First-principles data

compound, case, functional, remark, bond length averaged over the stretching bonds [Å]
amorphous SiO2 with 4.1 OH/nm², "band of the O-H stretch of hydrogen-bonded OH bonded to Si (the lower in wavenumber of 2 such; one mode per cell), cell area 1.5 nm²", rev-vdW-DF2, "one small patch, and a learned potential made the glass", 0.991
(2×1) reconstruction of clean Si(001), "band of the As-H stretch of AsH2 bonded to Si (the higher in wavenumber of 2 such; one mode per cell) at the reacting site after the step AsH3(g) → AsH2* + H* (at the two atoms of one dimer (bare Si and bare Ge)), cell area 2.4 nm²", PBEsol, the product may have lower forms, 1.538